r2SCAN+rVV10 run on LaYBiTe in R3m finished: plasma frequency = 3.95 eV, rms Fermi velocity = 6.79 ×10⁵ m/s, resistivity times mean free path = 22.0 ×10⁻¹⁶ Ω m², lowest plasma frequency = 3.80 eV, highest plasma frequency = 4.23 eV, resistivity times mean free path along best axis = 19.3 ×10⁻¹⁶ Ω m²
r2SCAN run on V5Mo4Pd in P4/mmm finished: bulk modulus = 220 GPa
r2SCAN run on LaMg7Cu5 in Imm2 finished: plasma frequency = 3.65 eV, rms Fermi velocity = 4.33 ×10⁵ m/s, resistivity times mean free path = 17.3 ×10⁻¹⁶ Ω m², lowest plasma frequency = 3.42 eV, highest plasma frequency = 3.93 eV, resistivity times mean free path along best axis = 15.5 ×10⁻¹⁶ Ω m²
r2SCAN run on BaPt4B4 in I4/m finished: interband ε2 (0.5 eV) = 39, interband ε2 (0.75 eV) = 40, interband ε2 (1 eV) = 38, interband ε2 (1.25 eV) = 31, interband ε2 (1.5 eV) = 24, interband ε2 (2 eV) = 17